| formula | space group | case | method | remark | net spin moment [μB per atom] | experiment |
|---|---|---|---|---|---|---|
| NiFeSb | P6̄2m | - | DFT-PBEsol | not the ground state | 0.70 | NiFeSb (C1_b half-Heusler, F-43m): saturation moment per atom 0.787 μB |
| InCu₄Co | F4̄3m | - | DFT (LDA) | not the ground state | 0.13 | - |
| TiCo2In | Fm-3m | - | MS1 | doubtful | 0.35 | - |
| Sc2RuCo3 | R-3m | - | vdW-DF | - | 0.37 | - |
| GaInMo₂O₈ | Imm2 | - | DFT-HSE06 | - | 0.17 | - |
| theta-MnN | - | +3% uniaxial deformation along [110], cell otherwise fixed | DFT-r2SCAN | - | 0.00 | - |
| Ruddlesden-Popper Fe₂Sr₃O₆ | - | [001], [110] shear strain component = +1.5% | DFT-PBEsol | not the ground state | 0.76 | - |
| ordered Co₅Si₀.₅Ge₀.₅ | C2/m | - | DFT-HSE06 | - | 1.50 | - |
| CaNi4O8 | R-3m | +1% biaxial strain in the (0001) plane | optB86b-vdW+U | - | 0.15 | - |
| MoTiV₂S₈ | Pmm2 | - | PBEsol+SOC | - | 0.10 | - |
| MoF5 | C2/c | - | HISS | - | 0.17 | - |
| MnPd2Pb | Fm-3m | - | DFT (LDA) | - | 1.05 | - |
| Sn₃Co₂Mn | Cmmm | - | DFT-r2SCAN | - | 0.76 | - |
| Pt₆W₃Cr₂V | C2/m | - | DFT-PBEsol | - | 0.27 | - |
| CoFrF₆ | R3̄ | in the FrRhF₆ lattice | r²SCAN+rVV10 | - | 0.25 | - |
| NiNaO₂ | P2₁/c | [100], [010] shear strain component = +3% | r²SCAN+rVV10 | - | 0.25 | - |
| VSnS₄ | R3m | - | optB88-vdW | - | 0.16 | - |
| GaNi₂Pd | P4/mmm | - | r²SCAN+SOC | - | 0.23 | - |
| L12 GaFe₃ | - | (001) biaxial strain, ε = +2% | DFT-r2SCAN | - | 1.83 | - |
| Mn₃HgSTe₃ | Amm2 | in the HgZn₃STe₃ lattice | DFT-PBEsol | - | 1.77 | - |
| RuLiBr₄ | I4̄ | - | DFT-HSE06 | doubtful: a missing or small moment may come from starting with too little spin, or none | 0.17 | - |
| Cu₂RhPt | Fm3̄m | - | TM | - | 0.31 | - |
| BaMn2Bi2 | I4/mmm | - | DFT-r2SCAN | - | 0.00 | - |
| AlRu₂ | P3̄m1 | - | DFT-r2SCAN | not the ground state | 0.36 | - |
| PtFeSi₂ | P4/mmm | - | DFT-r2SCAN | - | 0.40 | - |
| CuAgF₆ | R3̄ | (112̄0) biaxial strain, ε = +2.4% | DFT-PBEsol | - | 0.00 | - |
| GaNi₂Pt | P4/mmm | - | DFT (LDA) | - | 0.13 | - |
| TiOsCoGa | F-43m | on the lattice of TiFeCoGa | DFT (LDA) | - | 0.00 | - |
| rhombohedral FeBiO₃ | R3c | (101̄0) biaxial strain, ε = -1% | MS-B86bl | - | 0.00 | FeBiO3 (perovskite): saturation moment per atom 0.01 μB (in a saturating field, 5 K, weak ferromagnetism of canted antiferromagnet, epitaxial film, SQUID magnetometry) |
| PtNi2Al | I-4m2 | - | DFT-r2SCAN | - | 0.24 | - |
| GdSrO₄ | Cm | - | LDA+U | doubtful: the cells may be in different spin or electronic states, so their differences needn't come from the stated change | 1.00 | - |
| CoAlCa₂O₅ | P1 | - | DFT-HSE06 | not the ground state | 0.33 | - |